DFT results

| Compound | Space group | Method | Result |
|---|---|---|---|
| Al7ScMg5Si5N18 | #1 | r²SCAN | crystallographic density Dx 3.22 g/cm3; ΔE vs. competing phases 28 meV per atom; cohesive energy per atom 5.58 eV per atom |
| Bi4Re2O13 | P21 | r2SCAN+rVV10 | lowest optical phonon frequency at Γ 33 cm-1; maximum phonon frequency ω_max at Γ (with NAC) 996 cm-1; minimum eigenvalue of the static dielectric tensor 12.03 |
| IrY | #62 | r²SCAN | current spin polarization P (majority minus minority) 0.0 %; smallest principal plasma frequency 1.20 eV; maximum plasma frequency over all directions 2.53 eV; resistivity scaling figure of merit ρ0 × λ 51.9 10⁻¹⁶ Ω m²; best-axis resistivity scaling figure of merit ρ0 × λ 29.3 10⁻¹⁶ Ω m²; worst-axis ρλ product 117.0 10⁻¹⁶ Ω m² |
| AgLa3GeSe7 | #173 | r²SCAN | mean atomic volume 26.4 A^3/atom |
| SnCuSc | #186 | r²SCAN | current spin polarization P (majority minus minority) 0.0 %; smallest principal plasma frequency 1.37 eV; maximum plasma frequency over all directions 2.22 eV; resistivity scaling figure of merit ρ0 × λ 60.8 10⁻¹⁶ Ω m²; best-axis resistivity scaling figure of merit ρ0 × λ 49.8 10⁻¹⁶ Ω m²; worst-axis ρλ product 109.4 10⁻¹⁶ Ω m² |
| PbMgO3 | R-3 | a calculation of effective masses (r2SCAN on HSE06's structure, without spin-orbit coupling) | average hole effective mass 3.06 mₑ; conduction-band density of states effective mass 0.26 mₑ; smallest principal value of the conduction-band effective mass tensor 0.25 mₑ; heaviest principal electron mass 0.27 mₑ; energy separation to the next conduction band at the CBM 2.57 eV; density of states effective mass of holes mdh 10.13 mₑ |
| TiCaLi2O4 | #62 | r²SCAN | calculated E_gap 5.22 eV |
| Cs2TlBiBr6 | P4/m | r2SCAN+rVV10 | mean atomic volume 40.1 A^3/atom |